Simulation summary

According to MACE-MPA-0 (machine-learned potential), orthorhombic BaCuPd₂O₄ [Ama2, no. 40] has a volume per atom of 13.4 Å³/atom.